DFT results

Within r²SCAN, ordered GaSb0.75P0.25 (P-43m) (remark: doubtful: it includes the strain energy of another functional's geometry) is found to have an energy relative to the composition-weighted average of GaP and GaSb in their F-43m forms of 53.85 meV/atom.
Within GGA-PBE, NiPdGe2 (Pmn21) is found to have a V/N of 15.2 Å³ per atom.
A Ga dopant on a Si site (Ga(Si)) in HfMg2SiAs4 (I-4) (1-in-4 replacement) was studied in GGA-PBEsol (remark: doubtful), where its net spin magnetic moment per cell equals 0.393 μB and its largest on-site spin moment equals 0.030 μB.
A 2D form of Pb3CdO4 (P4mm) (2-layer slab) was studied in rev-vdW-DF2, where its cleaving energy equals 0.31 J m-2.
Within PBE+D3, a (100)-oriented surface of Cu2CeSiGe (I4mm) (d_slab = 4.1 Å) (remark: doubtful: it includes the strain energy of another functional's geometry) is found to have a surface energy σ of 1.83 J m-2.
Within HSEsol, a 2D form of GeAsSe (Pnna) (1 monolayer) is found to have a calculated min. direct gap of 2.787 eV.
Measurements on undoped SiO2 (phase not stated) find a band gap of 9.0 eV (indirect). A neutral H interstitial (H(i)) in alpha-cristobalite silicon(IV) oxide (P41212) (supercell size: 24 atoms) was studied in HSE06@PBE, where its calculated largest gap near EF equals 5.370 eV, its calculated energy gap between occupied and unoccupied states equals 5.370 eV, its net spin magnetic moment per cell equals 1 μB and its largest on-site spin moment equals 0.263 μB.
W2Mo2TaY (Imm2) was studied in MACE-MPA-0 (machine-learned potential), where its heat of formation equals 0.10 eV per atom.
TiHfC (R3m) was studied in GGA-PBEsol, where its V/N equals 14.4 Å³ per atom.
The (100) surface of La2BiO2 (I4/mmm) (4.1 Å film) was studied in r²SCAN (remark: doubtful: it includes the strain energy of another functional's geometry), where its surface energy σ equals 0.78 J m-2.
A neutral missing Li atom (v(Li)) in NbLiSO (Pmm2) (supercell size: 32 atoms) was studied in GGA-PBE, where its DOS within ~0.4 eV of EF equals 0.359 states/eV per atom.
A (0001)-oriented surface of hexagonal lanthanum trichloride (d_slab = 4.4 Å) was studied in GGA-PBE, where its average distance from each atom to its closest neighbor equals 2.810 angstrom, its separation of the film's two opposite outermost atomic planes equals 3.094 angstrom and its smallest interatomic separation equals 2.810 angstrom.
A sheet of GaTe (R3m) (2 layers) was studied in r2SCAN+D3(BJ), where its cleaving energy equals 0.26 J m-2.
A (10-10)-oriented surface of cesium cadmium tribromide (P63/mmc) (d_slab = 19.8 Å) was studied in revTPSS, where its VBM depth below vacuum equals 5.84 eV.
Nb substituting for Ti in Hf2ZrTi2N5 (C2/m) (1 in 6) was studied in r²SCAN, where its DOS within ~0.4 eV of EF equals 0.360 states/eV per atom.
ordered Ta0.5Nb0.5NBr (P3m1) was studied in SCAN, where its DOS within ~0.4 eV of EF equals 0.420 states/eV per atom.